HISS gives the (001) surface of YCuS2 (space group P212121) (6.2 Å film) a calculated min. direct gap of 3.221 eV.

HSE06+D3 gives a 2D slab of InSbS2Se (space group P2_1/m) (1 layer) a calculated min. direct gap of 2.295 eV.

DFT-HSE06 gives a NaO4I(001) slab (space group C2/c) (8.8 Å film) a calculated min. direct gap of 4.165 eV.

sX-LDA predicts that Hf2Pt2S3Se5 (space group Cm) has a calculated min. direct gap of 0.821 eV and a hole conductivity effective mass (directional harmonic mean) of 0.584 m₀.